Simulation summary

With r2SCAN meta-GGA, we obtain for Be3Si2B2O10 (Pbcn) a density of 2.85 g cm⁻³, an E_compound − E_competing phases of 75 meV per atom and an E_coh of 6.42 eV atom⁻¹.